Calculations on Fe1 Ge1 Os1 Ru2 Si3 (1 0 0) (P2_1, monoclinic) with DFT-r2SCAN yield a CH4 adsorption energy ΔE_ads in the molecular state from r2SCAN of -0.18 eV.

Calculations on Co24 Os1 Pt23 (Cm, monoclinic) with DFT-r2SCAN yield a crystal density of 15.79 g cm⁻³, a formation energy with respect to competing phases of 26 meV atom⁻¹, a cohesive energy of 5.36 eV atom⁻¹ and an electronic DOS g(EF) of 0.60 per eV per atom.

Calculations on As3 Ga5 S3 (Pna2_1, orthorhombic) with r²SCAN+rVV10 yield a formation energy from the elements of -0.6 eV atom⁻¹.

Calculations on Hg1 Mo2 Te4 (P-3m1, trigonal) with r²SCAN+rVV10 yield a crystal density of 8.21 g cm⁻³, a formation energy with respect to competing phases of 10 meV atom⁻¹ and a cohesive energy of 3.50 eV atom⁻¹.